Computed values

Q: What does vdW-DF-cx give for C2Cr2Sr in I4/mmm (-0.5% biaxial strain in the (001) plane)?
A: The density of states within about 0.2 eV of the Fermi energy is 0.890 states/eV per atom, the near-EF spin polarization is -3.42 %, the largest on-site spin moment is 0.345 Bohr magnetons, the E(ε) − E(0) is -0.075 meV atom⁻¹ and the avg. in-plane stress (+ = tension) is -0.874 GPa.

Task: estimate the r²SCAN result for IrO6RhSr in P312.
Answer: density of states within about 0.2 eV of the Fermi energy 0.460 states/eV per atom, near-EF spin polarization 78.08 %, C11 147.5 GPa, C12 197.8 GPa, C13 62.94 GPa and C33 97.11 GPa

Task: estimate the SG4 result for As3In4N in P3m1.
Answer: density of states within about 0.2 eV of the Fermi energy 0.102 states/eV per atom

Task: estimate the MVS result for N4TiV2Zr in Pmmm.
Answer: density of states within about 0.2 eV of the Fermi energy 0.620 states/eV per atom

Q: What does HSE06 give for InMgY2 in Fm-3m?
A: The density of states within about 0.2 eV of the Fermi energy is 0.491 states/eV per atom and the mean Fermi speed is 4.399 10⁵ m/s.

Q: What does r²SCAN give for NiPt5Fe2 in I4/mmm (-2.4% biaxial strain in the (001) plane)?
A: The density of states within about 0.2 eV of the Fermi energy is 0.668 states/eV per atom, the near-EF spin polarization is -39.80 %, the largest on-site spin moment is 3.504 Bohr magnetons, the E(ε) − E(0) is 17.10 meV atom⁻¹ and the avg. in-plane stress (+ = tension) is -8.497 GPa.

Q: What does r2SCAN+rVV10 give for Mg6AuAg in I4/mmm?
A: The density of states within about 0.2 eV of the Fermi energy is 0.290 states/eV per atom.

Task: estimate the SCAN+rVV10 result for NbRh6V in P4/mmm.
Answer: density of states within about 0.2 eV of the Fermi energy 0.470 states/eV per atom

Task: estimate the r2SCAN+SOC result for Ag2Cu2MgSr in P-3m1 (on the lattice of SrMgCu2Zn2).
Answer: density of states within about 0.2 eV of the Fermi energy 0.357 states/eV per atom

Q: What does HSE06 give for FeRuScZr in F-43m (-0.75% biaxial strain in the (001) plane)?
A: The density of states within about 0.2 eV of the Fermi energy is 0.382 states/eV per atom, the mean Fermi speed is 7.222 10⁵ m/s, the E(ε) − E(0) is 1.975 meV atom⁻¹ and the avg. in-plane stress (+ = tension) is -2.754 GPa.

Task: estimate the r2SCAN+rVV10 result for CuNi2W in P4/mmm.
Answer: density of states within about 0.2 eV of the Fermi energy 0.547 states/eV per atom, mean Fermi speed 4.265 10⁵ m/s, Drude plasma energy ħω_p averaged over directions 5.591 eV, free-carrier plasma energy in the ab plane 5.801 eV, ωp ∥ c 5.146 eV and ρ0λ averaged over transport directions 8.971 10⁻¹⁶ Ω m²

Task: estimate the LDA result for TiZrW2Si2 in I4mm.
Answer: density of states within about 0.2 eV of the Fermi energy 0.515 states/eV per atom

Q: What does SCAN+rVV10 give for AlNiZr2 in Pmm2?
A: The density of states within about 0.2 eV of the Fermi energy is 0.899 states/eV per atom and the mean Fermi speed is 2.176 10⁵ m/s.

Task: estimate the HSE06 result for Ca2MnO3 in Immm.
Answer: density of states within about 0.2 eV of the Fermi energy 0.075 states/eV per atom, near-EF spin polarization 7.52 % and largest on-site spin moment 3.315 Bohr magnetons

Q: What does PBEsol give for Au3InZr4 in P4/mmm?
A: The density of states within about 0.2 eV of the Fermi energy is 0.941 states/eV per atom, the Hill shear modulus is 43.72 GPa, the Young's modulus E in the Hill approximation is 118.2 GPa, the C11 is 164.1 GPa, the C12 is 99.36 GPa and the C13 is 121.1 GPa.

Q: What does r²SCAN give for AuBaGaGe2 in I-4m2?
A: The density of states within about 0.2 eV of the Fermi energy is 0.268 states/eV per atom, the Drude plasma energy ħω_p averaged over directions is 3.866 eV, the free-carrier plasma energy in the ab plane is 3.996 eV, the ωp ∥ c is 3.593 eV, the ρ0λ averaged over transport directions is 27.91 10⁻¹⁶ Ω m² and the basal-plane resistivity scaling figure of merit (ρ0λ) is 26.56 10⁻¹⁶ Ω m².

Q: What does r2SCAN+rVV10 give for Ni5SbTe2 in I4/mmm (at 8 GPa)?
A: The density of states within about 0.2 eV of the Fermi energy is 0.653 states/eV per atom.

Q: What does BEEF-vdW give for HfTe4 in P4/mcc?
A: The density of states within about 0.2 eV of the Fermi energy is 0.225 states/eV per atom.

Task: estimate the OFR2 result for Al5Cu in P-3m1.
Answer: density of states within about 0.2 eV of the Fermi energy 0.409 states/eV per atom

Q: What does r2SCAN+SOC give for CHfInNb in P-3m1?
A: The density of states within about 0.2 eV of the Fermi energy is 0.263 states/eV per atom.

Q: What does PBEsol give for MgZr3 in P-6m2?
A: The density of states within about 0.2 eV of the Fermi energy is 0.880 states/eV per atom, the mean Fermi speed is 3.347 10⁵ m/s, the Hill shear modulus is 24.19 GPa, the Young's modulus E in the Hill approximation is 65.67 GPa, the C11 is 108.1 GPa and the C12 is 62.57 GPa.

Q: What does rSCAN give for CoInIrSc in F-43m?
A: The density of states within about 0.2 eV of the Fermi energy is 0.359 states/eV per atom and the mean Fermi speed is 2.884 10⁵ m/s.

Q: What does optPBE-vdW give for N4RuTiW2 in Pmm2 (on the lattice of TiNbW2N4)?
A: The density of states within about 0.2 eV of the Fermi energy is 0.524 states/eV per atom.

Q: What does HSE06+D3(BJ) give for S2Ta3 in I4/mmm (on the lattice of V3S2) (remark: doubtful: this method may have relaxed the cell to another structure than the given one)?
A: The density of states within about 0.2 eV of the Fermi energy is 0.309 states/eV per atom.